When an H atom (neighbours In at 2.02 Å (which has 4 O), In at 2.13 Å (5 O), In at 2.21 Å (5 O); nearest O at 2.83 and 2.85 Å) at an O vacancy holding one H (charge +1; as H on metal; the missing O was bonded to 3 In; nearest metals In at 2.1 Å, In at 2.1 Å, In at 2.2 Å, Zn at 2.9 Å and Ga at 3.4 Å) in a-InGaZnO4 cooled at a rate of 3 × 10¹² K/s is calculated with r²SCAN (remark: such values missed their lab check, which had only other elements; a learned potential made the glass), the quadrupole coupling C_Q of ²H is -0.028 MHz and the field-gradient asymmetry η is 0.46.